Ba3YHf2O9 in P-3m1, K substituting for Ba (site 1 of 2), 11.1% K | DFT-PBEsol | density of states N(E) averaged over approximately EF ± 0.4 eV 0.738 states/eV per atom
Ti₃MoSi₄ in Pmmm, Re substituting for Mo, substitution level 1/4 | rMS-RPBEl | density of states N(E) averaged over approximately EF ± 0.4 eV 0.597 states/eV per atom